Simulation summary

Within r²SCAN+D3(BJ), Sn4GeS4Se6 (P3m1) is found to have a formation energy of -0.42 eV per atom. Within DFT (LDA), ScZrIn6 (P4/mmm) is found to have a V/N of 21.2 Å3/atom.